First-principles data

PBE gives TaUB4 [Cmmm] a ρ of 11.77 g cm⁻³, a formation energy ΔEcp relative to the most competing phases of 77 meV atom⁻¹, an atomization energy per atom of 7.13 eV per atom and a N(EF) of 0.85 per eV per atom.
r²SCAN+U predicts that Al2CrF9 [P-3m1] has a ρ of 3.11 g cm⁻³ and a formation energy ΔEcp relative to the most competing phases of 24 meV atom⁻¹.
PBE predicts that aluminum arsenate (AlAsO4) [P21/c] has a ρ of 4.91 g cm⁻³ and an atomization energy per atom of 5.06 eV per atom. In experiments on AlAsO4 (trigonal, P3121), the density is 3.25 g/cm³ (298 K).
PBE gives NiGdSi3 [Cmmm] a ρ of 5.99 g cm⁻³, a formation energy ΔEcp relative to the most competing phases of -14 meV atom⁻¹, an atomization energy per atom of 5.11 eV per atom and a N(EF) of 0.27 per eV per atom.
r²SCAN+rVV10 gives V2CsAs2 [I4/mmm] (non-spin-polarized) a ρ of 5.33 g cm⁻³, an atomization energy per atom of 3.86 eV per atom and a N(EF) of 0.978 per eV per atom.
PBEsol gives Ta2Cr3Fe [R-3m] a ρ of 12.06 g cm⁻³ and a N(EF) of 1.41 per eV per atom.
r2SCAN predicts that RhAcTe [F-43m] has a ρ of 9.16 g cm⁻³, a formation energy ΔEcp relative to the most competing phases of 149 meV atom⁻¹ and an atomization energy per atom of 4.87 eV per atom.
r2SCAN predicts that BiCu3S3 [R3c] has a ρ of 6.13 g cm⁻³, a formation energy ΔEcp relative to the most competing phases of 20 meV atom⁻¹ and an atomization energy per atom of 3.54 eV per atom. In the lab, BiCu3S3 (phase not stated) shows a density of 5.9 g/cm³ (synthetic, fused; specific gravity).
r2SCAN predicts that CoLi2Si3 [P63/mmc] has a ρ of 3.34 g cm⁻³, a formation energy ΔEcp relative to the most competing phases of 39 meV atom⁻¹, an atomization energy per atom of 3.94 eV per atom and a N(EF) of 0.28 per eV per atom.
PBE predicts that Co2NbTi3 [Fmm2] has a ρ of 6.56 g cm⁻³, a formation energy ΔEcp relative to the most competing phases of 42 meV atom⁻¹, an atomization energy per atom of 5.72 eV per atom and a N(EF) of 1.63 per eV per atom.
r2SCAN predicts that Sc2BeSi2 [P4/mbm] has a ρ of 3.17 g cm⁻³, an atomization energy per atom of 4.84 eV per atom and a N(EF) of 0.24 per eV per atom.
r2SCAN gives lithium cobalt vanadate (LiCoVO4) [Imma] a ρ of 4.33 g cm⁻³, a formation energy ΔEcp relative to the most competing phases of -1 meV atom⁻¹ and an atomization energy per atom of 5.37 eV per atom. As measured, LiCoVO4 (spinel, Fd-3m) has a density of 4.24 g/cm³ (powder, X-ray density, X-ray diffraction).
r2SCAN gives zinc azide (Zn(N3)2) [C2] a ρ of 2.52 g cm⁻³, a formation energy ΔEcp relative to the most competing phases of 415 meV atom⁻¹ and an atomization energy per atom of 3.92 eV per atom.
r2SCAN gives RuCaP [P4/nmm] a ρ of 5.16 g cm⁻³, an atomization energy per atom of 4.84 eV per atom and a N(EF) of 0.69 per eV per atom.
r2SCAN predicts that Fe4NbTi [F-43m] has a ρ of 7.51 g cm⁻³, a formation energy ΔEcp relative to the most competing phases of 15 meV atom⁻¹, an atomization energy per atom of 5.07 eV per atom and a N(EF) of 0.82 per eV per atom.
r2SCAN gives WHgPb2O6 [P-1] a ρ of 7.85 g cm⁻³, a formation energy ΔEcp relative to the most competing phases of -3 meV atom⁻¹ and an atomization energy per atom of 4.70 eV per atom.